Computed values

PBEsol gives anatase O2Ti (I41/amd) (under biaxial strain of -1% in the (001) plane) an electron effective mass of 0.57 m₀. As measured, unstrained O2Ti (anatase, I41/amd) has an electron mass of 1 m_e (single crystal).
PBEsol predicts that Sc2InN3 (I4/mmm) (-0.75% biaxial strain in the (001) plane) (remark: doubtful) has an electron effective mass of 0.26 m₀.